DFT results

According to DFT (r2SCAN), interstitial He in half-Heusler HfRhSb (F-43m) has a total magnetic moment of the cell with one extra He atom relative to the pristine cell of 0.00 Bohr magnetons.